First-principles data

Crystal & Space group & Method & Remark & Spin polarisation of the electronic states near the Fermi level [%] \\
\hline
ordered Mn2CoSn0.5Si0.5 & P-4m2, no. 115 & DFT (PBEsol) & doubtful: the average over energy may be far from the value at the Fermi level itself, and can even change the other way & 48.27 \\